[HSE06@PBE] orthorhombic ordered Sn0.5Ge0.5O2 (0 1 0) surface (Cmmm), d_slab = 13.1 Å: calculated Eg = 2.52 eV
[DFT (PBE)] hexagonal NaLiO (P6_3/mmc), neutral Na vacancy defect, simulation box of 24 atoms: mean radial shift ⟨Δr⟩ of the defect's first neighbours (negative if inward) = -0.088 Å, maximum host-atom displacement = 0.258 Å
[DFT (PBE)] MnVBi2 (P-3m1): cell parameter a = 4.199 Å, unit-cell parameter c = 6.025 Å, crystal density = 9.457 g/cm³, ⟨dNN⟩ = 2.852 Å, smallest interatomic separation = 2.850 Å
[HSE06 hybrid DFT] trigonal SrMg2N2 (11-20) surface (P-3m1), d_slab = 7.3 Å: valence band maximum below the vacuum level = 3.89 eV